First-principles data

Compound & Symmetry & System & Functional & Formation energy [eV] \\
\hline
MgO$_2$Zn & R-3m, no. 166 & neutral vacant oxygen site (Va$_{\mathrm{O}}$), 28-atom cell, μ$_i$ = μ$_i$(pure element) & PBE & 4.90 \\